First-principles data

compound	space group	theory	result
Sc3PtGe3	C2/m	r²SCAN	average QTAIM charge of Sc 1.54 e; average QTAIM charge of Pt -1.53 e; average QTAIM charge of Ge -1.03 e
Ti4Ta2Ge3C3	C2/c	r²SCAN	density of states at the Fermi level with spin-orbit coupling 0.39 per eV per atom
SrIrPtAl5	Imm2	r²SCAN	orbital-resolved DOS at EF for Sr 4d (eV⁻¹ per Sr atom) 0.34; orbital-resolved DOS at EF for Ir 5d (eV⁻¹ per Ir atom) 0.45; orbital-resolved DOS at EF for Pt 5d (eV⁻¹ per Pt atom) 0.19; orbital-resolved DOS at EF for Al 3p (eV⁻¹ per Al atom) 0.34
barium hydride chloride	P4/nmm, no. 129	r²SCAN	bulk modulus B 36 GPa
Heusler Ru2NbGa	Fm-3m	r²SCAN	ruthenium 4d occupation number per atom 7.4; centroid of the occupied Ru 4d PDOS (EF = 0) -3.03 eV; niobium 4d occupation number per atom 3.9; centroid of the occupied Nb 4d PDOS (EF = 0) -3.71 eV; gallium 4s occupation number per atom 1.1; centroid of the occupied Ga 4s PDOS (EF = 0) -7.79 eV
PtSbTe4	P2/m	r²SCAN+rVV10	Re(ε) at 633 nm -2.8; imaginary dielectric function ε2(633 nm) 32
C12H12AgN3O3S	P-1	r²SCAN+rVV10	bulk modulus B 14 GPa
Y2Cr2Ge2C	C2/m	r²SCAN	centroid of the occupied Ge 4p PDOS (EF = 0) -3.02 eV; carbon 2p occupation number per atom 3.3; centroid of the occupied C 2p PDOS (EF = 0) -3.38 eV